First-principles data

harmonic transition-state theory on r2SCAN+rVV10//rev-vdW-DF2 run on splitting of surface-bound Si3H8 into surface-bound SiH3SiH2SiH2 and H on the Ni/Si-terminated (111) face of NiSi already carrying 1.7 CH2CHCH2 adsorbates per square nanometer, periodic surface cell of 1.16 square nanometres (remark: the same calculation in rev-vdW-DF2 missed its lab check on clean surfaces' barriers; the saddle has no imaginary mode on a rigid slab; the saddle is mainly another motion than the bond's breaking) finished: log10 of the forward rate constant in s⁻¹ (200 °C) = 11.4, log10 of the forward rate constant in s⁻¹ (300 °C) = 11.5, log10 of the forward rate constant in s⁻¹ (400 °C) = 11.6, log10 of the backward rate constant in s⁻¹ (300 °C, per site at unit coverages) = -0.1
PBEsol on HSE06 geometries run on elemental silicon (Si), defect pair of Zn on a lattice site and a Ni interstitial defect (Zn_Si–Ni_i), charge 0, spin 1, about C3v symmetry, nucleus: Ni with 1 Zn at 2.30 Å and 6 Si at 2.48 to 2.59 Å, part of the defect and with the most spin (remark: not checked against measurements; the ground state is unsure) finished: quadrupole coupling eQVzz/h of ⁶¹Ni = 7.01 MHz
TASK run on (V_O + H) complex near the SiO2/4H-SiC interface, polar faces, depth 0.7 Å in a-SiO2 from interface 2, on C-face 4H-SiC (000-1) (remark: one site in one model; the same calculation in HSE06 missed its lab check) finished: transition level above valence band of 4H-SiC (+1/0) = 1.10 eV, transition level above valence band of 4H-SiC (0/-1) = 2.31 eV
RPBE on rescaled r2SCAN geometries run on molybdenum (Mo) [Im-3m], F-N complex (off-center substitutional F at the Mo site, interstitial N), 108-site supercell, F–N distance 2.51 Å, no shared host neighbors, F coordinated by 5 Mo and N by 5 Mo (remark: not checked against measurements; may include binding to the vacancy beside F; the interaction reaches far, so further shells and periodic images may matter) finished: binding energy (positive if they attract) = 1.722 eV
r2SCAN+rVV10 run on Ti(OiPr)4 adsorbed on bare Si0.5Ge0.5(100), with buckled dimers (p(2×2)), non-dissociative adsorption, θ = 0.41 nm⁻² (remark: one random arrangement of the alloy; some Bader basins are ill defined) finished: net Bader charge on the adsorbate = -0.42 e
harmonic transition-state theory on optB88-vdW//rev-vdW-DF2 run on reaction between adsorbed cyclo[C(CH(CH3)2)CHCHC(CH3)(O)CHCH] and adsorbed O that yields adsorbed cyclo[C(C(CH3)2)CHCHC(CH3)(O)CHCH] and OH on Ru(10-11) (remark: the same calculation in rev-vdW-DF2 missed its lab check on barriers; a lower path, on which other bonds change too, may exist; only an estimate, as no saddle converged) finished: log10 of the forward rate constant in s⁻¹ (200 °C, per site at unit coverages) = -2.5, log10 of the forward rate constant in s⁻¹ (300 °C, per site at unit coverages) = 0.2, log10 of the forward rate constant in s⁻¹ (400 °C, per site at unit coverages) = 2.1, log10 of the backward rate constant in s⁻¹ (300 °C, per site at unit coverages) = 2.0
rev-vdW-DF2 run on reaction Si3H8* → SiH3SiH2* + SiH3* on Ru/Si-terminated CsCl-type RuSi(110) precovered with 6.2 CO per nm², periodic surface cell of 0.97 square nanometres (remark: this method missed its lab check on clean surfaces' barriers; the barrier may be too high, as the path starts above the reactants' lowest state; the saddle has no imaginary mode on a rigid slab; the surface itself rearranges; the clean surface was searched harder than the layer) finished: energy of the transition state less that on the clean surface, both relative to the gas = 2.52 eV
r2SCAN+rVV10 run on N2H4 adsorbed on amorphous HfO2 with 6.7 F per nm², coverage 0.84 per nm², intact (remark: one small patch, and a learned potential made the glass; the surface is metastable, as it has a lower form; a bond of the surface opens) finished: shortest bond from adsorbate N to surface Hf = 2.46 Å, shortest hydrogen bond (N-H···F, from the adsorbate's H to the acceptor) = 1.98 Å, largest change in N-N bond length on adsorption = 0.021 Å, largest change in N-H bond length on adsorption = 0.008 Å
r2SCAN+rVV10//rev-vdW-DF2 run on Zr(C2H5)Br3* → Zr(C2H4)Br3* + H* over the clean Al-terminated D023-ZrAl3(110) surface (remark: this method puts whole depositions too far uphill) finished: reaction energy (each species adsorbed separately) = -0.04 eV
DFT (r2SCAN) run on cobalt monosilicide (CoSi) [P213], freestanding 1.1 nm (100) film, 20 atomic layers thick, Co/Si termination on both sides, each cut 0.87 Å above the adjacent Co/Si layer, ordered N adsorption on the top side at a coverage of 5.2 atoms/nm² (remark: this method missed its lab check on elements' work functions; magnetic here, unlike the bulk, perhaps spuriously; the adsorbed layer is unstable against desorbing as molecules) finished: work function (mean of the top and bottom faces) = 5.14 eV
HSE06 on r2SCAN geometries run on amorphous oxide with a metal composition of In:Ga:Zn = 2:3:1, O atom (bonded to 1 In, 1 Ga and 2 Zn; 2.82 Å from the defect) at interstitial H (charge +1; as a hydroxyl; nearest metals Ga at 2.6 Å, Ga at 2.6 Å, In at 2.7 Å, Zn at 2.8 Å and Ga at 2.8 Å) (remark: such values missed their lab check; a learned potential made the glass; includes a lasting rearrangement of the glass) finished: quadrupole coupling C_Q of ¹⁷O = 2.55 MHz
PBEsol ΔSCF on r2SCAN+rVV10 geometries run on amorphous Si3N4 with NH2 and NH surface densities of 4.3 and 4.3 nm⁻², respectively, C atom (in C11H20O2; bonded to 2 C and O) of reacted 2,2,6,6-tetramethyl-3,5-heptanedione (enol) (inserted into a surface Si-N bond), adsorbed at a surface density of 0.43 × 10¹⁴ per cm² (remark: its lab check passed, but had no case like this; one small patch, and a learned potential made the glass; the surface is metastable, as it has a lower form; other products may be lower) finished: core-level C 1s binding energy (from the vacuum level of the adsorbate-free surface, calibrated to one measured line) = 290.19 eV
hybrid DFT (HSE06) run on Ga on Si's site near the interface of amorphous SiO2 on amorphous InGaZnO4, 1.8 Å into the amorphous SiO2 from interface 2, at a site bonded to 4 O (remark: one site in one model; involves a charge at which the stack's own anions bond to each other; not converged with the cell's size; this method missed its lab check; includes rebonding) finished: mass-weighted displacement ΔQ between the charge states (+1/-1) = 14.7 amu^½ Å
DFT (r2SCAN) run on InSb (F-43m) with Si on 1.56% of the In sites (2.3×10²⁰ cm⁻³), periodic array of neutral dopants, at the undoped r2SCAN+rVV10 lattice, no spin-orbit coupling (remark: not checked against measurements; the sampled k-points may miss some valleys) finished: Fermi level above the conduction band edge (undoped host with as many electrons in jellium) = 0.841 eV
r2SCAN+rVV10 on rev-vdW-DF2 geometries run on adsorbate-free rutile-type GeO2(110), ordered monolayer of the thiol C18H38S (R-SH → RS* + H*, R = octadecyl, H* on a surface anion) (remark: not checked against measurements; sensitive to the slab's thickness; a small difference, which magnifies errors) finished: reaction energy per added molecule (on going from 2.80 to 3.74 per nm², negative if favourable) = -2.3 eV
HSE06 on r2SCAN geometries run on MgZnO2 (Pmc21) with Mo on 6.25% of the Zn sites (1.3×10²¹ cm⁻³), ordered alloy, periodic array of neutral dopants, at the undoped r2SCAN lattice, site symmetry 1, no spin-orbit coupling (remark: not checked against measurements; another form is close in energy, and other methods may prefer it) finished: mean energy of the minority-spin Mo d level in the conduction band (above the valence band edge) = 6.73 eV, bottom of the minority-spin Mo d level in the conduction band (above the valence band edge) = 6.19 eV, top of the minority-spin Mo d level in the conduction band (above the valence band edge) = 7.15 eV, filling of the minority-spin Mo d level in the conduction band = 0.0 %, share on Mo of the minority-spin Mo d level in the conduction band = 63 %
PBEsol + harmonic transition-state theory on rescaled r2SCAN geometries and vibrations run on ZrSi2 [Cmcm], Cl migration by the interstitial mechanism, at rest Cl takes a site of Si and pushes that atom out, in the fastest direction, along [100], under 1 bar each of HCl and H2, as if the solution stayed dilute and no compound formed (remark: not checked against measurements; one saddle of the network is mostly a move of host atoms, with an assumed prefactor; reaching this path from the most stable site may cost more) finished: log10 of the permeability in atoms/(m s) (100 °C) = -63.8, log10 of the permeability in atoms/(m s) (400 °C) = -27.7, log10 of the permeability in atoms/(m s) (800 °C) = -10.9
HSE06 ΔSCF on r2SCAN+rVV10 geometries run on non-crystalline InGaZnO4 carrying 6.9 OH per nm² of surface, Sn atom (in C2H7O3Sn; bonded to 3 O, and to 2 O of the surface) of the adsorbed product of the step O-Sn(OMe)3* + H2O → O-Sn(OH)(OMe)2* + MeOH (earlier: Sn(OMe)4 monomer binds at O-H and loses OMe as MeOH), adsorbed at a surface density of 0.86 × 10¹⁴ per cm² (remark: not checked against measurements; one small patch, and a learned potential made the glass; the surface is metastable, as it has a lower form; the product may have lower forms) finished: core-level Sn 3d5/2 binding-energy shift (relative to Sn bonded to 4 O in gaseous Sn(OMe)4) = -1.02 eV
hybrid DFT (HSE06) run on vacant O site near the interface of orthorhombic-phase Hf0.5Zr0.5O2(100) on amorphous Al2O3, interface 1, depth 1.3 Å into a-Al2O3, 3 aluminum neighbors (remark: one site in one model; a metastable level; this method missed its lab check) finished: transition level above valence band of orthorhombic Hf0.5Zr0.5O2 (+1/0) = 3.33 eV, transition level below conduction band of orthorhombic Hf0.5Zr0.5O2 (+1/0) = 2.24 eV, transition level above valence band of amorphous Al2O3 (+1/0) = 2.95 eV, transition level below conduction band of amorphous Al2O3 (+1/0) = 2.49 eV
DFT (r2SCAN) run on zircon-type hafnium(IV) silicate, defect pair of N substituting for O and P substituting for Si (N_O–P_Si), charge 0, Cs symmetry, atom: the defect's P, with 1 N and 3 O as neighbours finished: on-site force constant (stiffest axis, with all other atoms held) = 70.8 eV/Å², on-site force constant (middle axis, with all other atoms held) = 53.2 eV/Å², on-site force constant (softest axis, with all other atoms held) = 45.3 eV/Å²
r2SCAN+rVV10 run on short-circuited Mo(110)/Pca2_1-ZrO2(001)/Mo(110) heterostructure, 8 cation planes thick, bcc Mo strained to fit the film, abrupt single-domain model, polarization counted from cubic fluorite, with 1/2 N added for each outermost cation at its top interface (remark: not checked against measurements; such voltages were far off in lab checks, mostly with the wrong sign) finished: built-in voltage (top electron barrier minus bottom, at zero displacement field) = -0.25 V
LC-ωPBE-D3(BJ)/SMD//B3LYP-D4 run on Si–N bond scission by N(CH3)4⁺/OH⁻ in water for the Si(NHSiH3)2(NH2)-NH2 cluster model of silicon nitride, associative route in 1 M pre-associated etchant with 3 extra explicit solvent waters (remark: this method missed its lab check; in ωB97M-V/SMD it lies below a neighboring minimum, so is no barrier from that side) finished: Gibbs energy of the second transition state relative to the separated reactants (H transfer, 25 °C) = 24.3 kJ/mol
r2SCAN+rVV10//rev-vdW-DF2 run on SiH3N(CH3)2 adsorbate on delta-Ni2Si(100) indexed with b < a < c, Ni termination, precovered with N(CH3)2 at 3.8 nm⁻², periodic surface cell of 1.05 square nanometres (remark: the same calculation in rev-vdW-DF2 missed its lab check on clean surfaces; the surface itself rearranges; the layer rearranges into a higher form than its reference, and a lower one may exist) finished: adsorption energy (negative if bound) = -1.77 eV
r2SCAN ΔSCF on r2SCAN+rVV10 geometries run on bare Co(0001) slab, C atom (bonded to 2 H and 2 C; one of 2 alike) of intact adsorbed tricarbonyl(1,3-cyclohexadiene)ruthenium, adsorbed at a surface density of 1.19 × 10¹⁴ per cm² (remark: not checked against measurements) finished: initial-state part of the C 1s shift (relative to C bonded to 2 H and 2 C in gaseous Ru(chd)(CO)3, after adding the adsorbate-free surface's work function) = 0.74 eV
DFT (r2SCAN) run on normal Si–O bond near the interface of SiO2 on Si0.5Ge0.5(001) with its lattice strained to that of Si, 0.6 Å into the Si0.5Ge0.5 from interface 1, total charge 0, reaction: Si-O + H2O → Si-OH + H-O (remark: one path at one site in one model; not checked against measurements) finished: forward barrier = 1.62 eV, reverse barrier = 0.55 eV, reaction energy (final less initial state) = 1.08 eV
HSE06 on r2SCAN geometries run on amorphous oxide with a metal composition of In:Ga:Zn = 1:1:2, O atom (bonded to 1 In, 1 Ga and 1 Zn at 1.82 to 2.10 Å), defect-free quenched configuration #7 (remark: such values missed their lab check; a learned potential made the glass) finished: quadrupole coupling C_Q of ¹⁷O = 4.59 MHz
HISS run on hafnium zirconate (HfZrO4) [Pc], defect pair of W substituting for Hf and a H interstitial defect (W_Hf–H_i), total magnetization (μB): 2 for q = -1, 1 for q = -2, metastable minimum for q = -1 (remark: such values missed their lab check) finished: vertical photoionization energy (electron release from charge -2) = 2.49 eV
DFT (r2SCAN) run on hydrogen-occupied oxygen vacancy (one H) in a-In-Sn-Zn-O, metal atomic ratio In:Sn:Zn = 1:1:1, charge -1, with H bonded to Sn at 1.95 Å, Zn at 2.01 Å, Sn at 2.11 Å, and 2.49 Å from the nearest O (remark: a learned potential made the glass; this method's wavenumbers just missed their lab check) finished: highest harmonic wavenumber of H = 1194 cm-1, Bader charge of H = -0.51 e
rev-vdW-DF2 run on adsorbed SiH2I2 on the Si-terminated CoSi2(111) slab with a preadsorbed acac coverage of 3.4 nm⁻², 1.49 nm² cell, acac: acetylacetonate (remark: this method missed its lab check on clean surfaces; the surface itself rearranges; the layer rearranges into a lower form than its reference; the layer has a lower arrangement that the search missed) finished: adsorption energy (negative if bound) = -0.31 eV
RPBE on r2SCAN geometries run on TiAlN2 [I41/amd], Rh diffusion via vacancies, ordered alloy, substitutional on the N site, paired with a N vacancy (remark: not checked against measurements; activation energies built on it missed their lab check) finished: migration barrier (in all three dimensions) = 3.32 eV, top of the highest hop in which the guest moves (above the lowest guest-vacancy pair) = 0.84 eV
DFT (r2SCAN) run on amorphous In-Zn-O with In:Zn = 1:5, O atom (bonded to 2 In and 1 Zn; 3.28 Å from the defect) at two interstitial H from a split H2 (charge 0; as one H on metal and a hydroxyl; the metals nearest to either H are Zn at 1.7 Å, Zn at 1.7 Å, Zn at 2.3 Å, Zn at 2.4 Å and Zn at 2.6 Å) (remark: not checked against measurements; a learned potential made the glass; with the core hole its sign may differ) finished: initial-state O 1s binding-energy shift (relative to its element's mean in the defect-free film) = -0.42 eV, initial-state O 1s binding-energy shift (relative to the same atom without the defect) = -0.14 eV
hybrid DFT (HSE06) run on rhombohedral YOF [R-3m], Pb on Y's site, with the pure elements as reservoirs (remark: a hybrid suits this metal reservoir poorly; not checked against measurements) finished: formation energy with Fermi level in mid gap = 7.40 eV, most stable charge with Fermi level in mid gap = -1 e, formation energy with Fermi level at valence band top (charge +1) = 6.04 eV, formation energy with Fermi level at valence band top (charge -1) = 10.72 eV